Ba2LaTaO6 [R-3] (uniaxially strained by +1.6% along [1-100]) was studied in GGA-PBEsol (remark: doubtful: the cells may differ in a second way, such as a distortion that only some of them made, so their differences needn't come from the stated change), where its uniaxial stress, positive in tension equals 1.699 GPa.
Na2Hf2O5 [C2/m] (uniaxially strained by +1.5% along [100], zero transverse strain) was studied in rev-vdW-DF2, where its uniaxial stress, positive in tension equals 2.320 GPa.
CuAu-ordered CuAlSe2 (uniaxially strained by +1.6% along [110]) was studied in vdW-DF-cx, where its uniaxial stress, positive in tension equals 0.570 GPa.
Within mBEEF, Mg3Zn2Te5 [I-4m2] (uniaxially strained by +2.25% along [001]) is found to have a uniaxial stress, positive in tension of 0.862 GPa.
Within HSE12, Ca2Pt5AuAl4 [Cmmm] (uniaxially strained by +1.5% along [001]) is found to have a uniaxial stress, positive in tension of 3.493 GPa.
Within r²SCAN, Sc4In3N7 [R3m] (uniaxially strained by -4.5% along [0001], zero transverse strain) is found to have a uniaxial stress, positive in tension of -18.86 GPa.
Within SevenNet-l3i5+D3(BJ) (machine-learned potential), NaAcSbH [P-6m2] (uniaxially strained by -1% along [0001]) is found to have a uniaxial stress, positive in tension of -0.816 GPa.
LiSn2I5 [C2] (+2% uniaxial strain along [100]) was studied in mBEEF, where its uniaxial stress, positive in tension equals 0.207 GPa.
PdCoO2 delafossite (uniaxially strained by +0.5% along [0001]) was studied in r²SCAN, where its uniaxial stress, positive in tension equals 2.542 GPa.
Within LDA, AlBN2 [Pm] (uniaxially strained by -1% along [100]) (remark: doubtful: it relaxed to a cell whose proportions differ from the given one's by over 8%) is found to have a uniaxial stress, positive in tension of 9.909 GPa.
Within WC, L12-ordered Au3Cu (uniaxially strained by -4.5% along [111]) is found to have a uniaxial stress, positive in tension of -6.104 GPa.
Within GGA-PBEsol, Ir5Al4Ge [P4/mmm] (uniaxially strained by +1% along [110]) is found to have a uniaxial stress, positive in tension of 1.705 GPa.
Within TM, Cu2CdSiSSe3 [Cm] (uniaxially strained by -0.8% along [100]) is found to have a uniaxial stress, positive in tension of -0.544 GPa.
In4N3As [P3m1] (-3.6% uniaxial strain along [0001]) was studied in SOGGA, where its uniaxial stress, positive in tension equals -4.633 GPa.
VCo3Al2 [P4/mmm] (+1.2% uniaxial strain along [001]) was studied in HSE06 (remark: doubtful), where its uniaxial stress, positive in tension equals 3.946 GPa.
Ge3N4 [P31c] (+2.4% uniaxial strain along [11-20], other dimensions held) was studied in r²SCAN, where its uniaxial stress, positive in tension equals 7.528 GPa.
AcF2I [P-3m1] (uniaxially strained by -2.4% along [1-100]) was studied in MACE-MPA-0+D3(BJ) (machine-learned potential), where its uniaxial stress, positive in tension equals -2.441 GPa.
Within SCAN+rVV10, orthorhombic SnS [Pnma] (uniaxially strained by -0.75% along [010]) is found to have a uniaxial stress, positive in tension of -0.761 GPa.
NaAg2ScCl6 [R-3] (uniaxially strained by +2% along [1-100], zero transverse strain) was studied in HSE06, where its uniaxial stress, positive in tension equals 0.809 GPa.
Within r²SCAN, Ra2LaSbO6 [R-3] (uniaxially strained by -1.5% along [11-20]) (remark: doubtful) is found to have a uniaxial stress, positive in tension of -2.300 GPa.
NaIrF6 [R-3] (uniaxially strained by +1.5% along [1-100]) was studied in r²SCAN, where its uniaxial stress, positive in tension equals 0.150 GPa.
WRu4Al3 [I4/mmm] (-1.5% uniaxial strain along [100]) was studied in MACE-MPA-0 (machine-learned potential), where its uniaxial stress, positive in tension equals -5.605 GPa.
Within B3PW91, HgTe [F-43m] (-1% uniaxial strain along [110]) is found to have a uniaxial stress, positive in tension of -0.384 GPa.
Within HSE06, SnSiO4 [I-4] (uniaxially strained by -3.6% along [100]) (remark: doubtful: the run may have ended in a false, metastable or unconverged electronic or spin state) is found to have a uniaxial stress, positive in tension of -1.576 GPa.